Computed values

According to optB88-vdW, neutral Va_Pt in Zr2PtGe2 in #127 (30 atoms per supercell, pure elements as reference) (remark: doubtful: it includes the strain energy of another functional's geometry) has a formation enthalpy of 2.00 eV.